{"compound": "BaCd2C3N6", "space_group": "C2/m", "method": "r2SCAN", "hole eff. mass (directional harmonic avg.) [m_e]": 0.973, "CdCN2–BaCN2 mixing energy (R-3m endmembers as reference) [meV atom⁻¹]": 12.55}
{"compound": "Na3H2At", "space_group": "I4/mmm", "system": "(001) plane strained biaxially by -1%", "method": "PBEsol", "static relative permittivity": 9.7}